First-principles data

When a sheet of GeSe is calculated with HSE06@PBE, the ionization potential is 4.39 eV.
We ran SCAN on a free-standing 2D crystal of ordered InSe₀.₇₅S₀.₂₅ (remark: doubtful) and found that its ionization potential is 6.23 eV.
When a free-standing 2D crystal of ScTeCl (both in-plane lattice constants changed by +1%) is calculated with HSEsol (remark: doubtful), the ionization potential is 5.04 eV.
When a free-standing 2D crystal of WAsBr (both in-plane lattice constants changed by +2%) is calculated with HSE06@PBE (remark: doubtful), the ionization potential is 5.98 eV.